Simulation summary

With PBEsol, we obtain for a film with its surfaces parallel to the (0001) planes of Ca4PdPt2 (about 8 Å thick (on the ordered crystal's own axes), with Mg for the outermost Ca) a calculated band gap of 0.00 eV.

Calculations on AlLaPb2 [#164] with PBEsol yield a calculated band gap of 0.00 eV.